DFT results

Within r2SCAN, a (100) slab of Na2PdPtCuAg in #2 (remark: on (100), O next to Ag and Na, H to Ag and Pt) is found to have a r²SCAN co-adsorption energy of adjacent H2O fragments of -0.61 eV.
A neutral N vacancy (V_N) in Ba3GaN3 in #176 (under nitrogen-rich conditions) was studied in r2SCAN, where its energy of formation equals 0.88 eV.
A (10-10) slab of Ge2Nb9S6 in #189 was studied in r2SCAN, where its γ_surf equals 0.85 J/m^2.
KCu3WS4 in P21 was studied in r²SCANh, where its formation energy equals -0.71 eV/atom.
NaSc6RhI12 in #148 was studied in r²SCAN+rVV10, where its modulus of rigidity equals 14 GPa and its Young's modulus of elasticity equals 35 GPa.
Within r²SCAN+rVV10, NiAs-type TiSb in P63/mmc (remark: the magnetic order is undecided) is found to have a magnetic moment of 0.00 μB per atom.
Mg2Sn7Te10 in #123 was studied in r²SCAN+rVV10, where its ρ equals 6.06 g/cm3, its E_coh per atom equals 3.14 eV/atom and its N(EF) equals 0.372 per eV per atom.
Within r2SCAN, BaRh6SiAs3 in #187 is found to have a volume per atom of 15.9 Å³/atom.
Within r2SCAN, SrIr2Si2 in #139 is found to have a modulus of rigidity of 92 GPa and a Young's modulus of elasticity of 218 GPa.
Ta10NbPd in P4/mmm was studied in r2SCAN, where its r2SCAN electron-phonon resistivity at 300 K in the lowest-resistivity direction equals 21.09 μΩ cm, its maximum-to-minimum directional resistivity ratio from the r²SCAN functional equals 2.05, its phonon-limited resistivity at 77 K from the Ziman formula (r2SCAN) equals 4.45 μΩ cm, its r2SCAN phonon-limited TCR at 300 K equals 0.353 % per K, its τ_Drude (300 K, r2SCAN) equals 6.4 fs and its ħω_p (r²SCAN) equals 5.47 eV.
gamma-Ca2SiO4 was studied in r2SCAN, where its ρ equals 2.98 g/cm3, its ΔE vs. competing phases equals -24 meV atom⁻¹ and its E_coh per atom equals 6.20 eV/atom. In the lab, it shows a density of 2.97 g/cm³ (γ (shannonite)).
Within r2SCAN, Ta7Nb12N20 in #187 is found to have a volume per atom of 10.8 Å³/atom.
Within PBEsol, the (0001) surface of Rh4Pd2Pt in R-3m is found to have a work function φ of 5.14 eV.
A (0001) slab of TlPbSbO6 in #149 (terminated at a different atomic plane) was studied in r2SCAN, where its γ_surf equals 1.24 J/m^2.
La3CS2 in I4/mmm was studied in r²SCAN+rVV10, where its K0 equals 85 GPa.
W3Te2Se4 in #8 was studied in r²SCAN+rVV10, where its ΔE vs. competing phases equals 23 meV atom⁻¹.
Na6Sr4TaSbO12 in #22 was studied in DD-r²SCANH with spin-orbit coupling, where its computed bandgap equals 6.30 eV.
HfSn3F12 in #2 was studied in r2SCAN, where its formation energy equals -3.01 eV/atom.
Within r²SCAN+rVV10, interstitial Ag in Na3VSe4 in P-421c (remark: may include the filling of a band) is found to have an Ag–host binding energy for a single guest atom of -0.96 eV.
Within r²SCAN+rVV10, CdZn2BeTe4 in #82 is found to have a magnetic moment of 0.00 μB per atom.
A (103) slab of MgAl2Se4 in #82 was studied in r²SCAN+rVV10, where its γ_surf equals 0.77 J/m^2.
TiTaRu2IrGeSi in #9 was studied in r2SCAN, where its K0 equals 230 GPa.
Na6HgTe3 in #139 was studied in r²SCAN+rVV10, where its magnetic moment equals 0.00 μB per atom.
Within r2SCAN, Hf2N in #166 is found to have a modulus of rigidity of 64 GPa and a Young's modulus of elasticity of 172 GPa.
Within HSE06, SrMgSi in Pnma is found to have a computed bandgap of 0.36 eV.
NaTiAl2B4 in #194 was studied in r2SCAN, where its ρ equals 2.98 g/cm3, its E_coh per atom equals 5.01 eV/atom and its N(EF) equals 0.359 per eV per atom.
NaHf2SnB3 in P-6m2 was studied in r2SCAN, where its computed bandgap equals 0.00 eV.
Within r²SCAN+U, Mg7Co2O9 in I4/mmm is found to have a maximum atomic magnetic moment μ_max of 2.57 μB, a magnetization of 0.00 T and an energy by which FM order is favored over the best competing order of -74 meV per magnetic atom.
Within r2SCAN, a (0001) slab of PdW2N3 in #187 is found to have a γ_surf of 2.14 J/m^2.
A (011) slab of BaTi5O11 in #14 was studied in r2SCAN, where its γ_surf equals 0.86 J/m^2.
Li3Sr2Bi in #166 was studied in r²SCAN+rVV10, where its maximum atomic magnetic moment μ_max equals 0.11 μB, its magnetization equals 0.00 T, its magnitude of the spin polarisation of the Fermi-level density of states equals 0.00 % and its energy by which FM order is favored over the best competing order equals -33 meV per magnetic atom.
Within r2SCAN, the (310) surface of DyMg in Pm-3m is found to have a γ_surf of 1.11 J/m^2.